DFT results

* aqueous [Hf(C6H4NO2)(OH)(H2O)5]²⁺ ion, dodecahedral, singlet, ligand bound by 1 carboxyl O and 1 ring N; ligand, in any protonation state: picolinate: B3LYP-D4/C-PCM with 12 explicit outer waters mean length of the Hf–O bonds to the ligand's carboxyl donors 2.145 angstrom, Hf–N(ligand ring) bond length (mean) 2.457 angstrom, average hafnium–hydroxide bond distance 2.055 angstrom, mean Hf–O(H2O) bond length 2.260 angstrom, number of solute–outer water hydrogen bonds with the solute as donor 9, number of HOH···solute hydrogen bonds from the outer waters 3